DFT results

Calculations on neutral Liᵢ in TlGeVCl₆ in P312 (simulation box of 27 atoms) with r2SCAN yield a cell spin magnetic moment of 7 μ_B and a largest single-site spin moment (m_max) of 2.150 μ_B.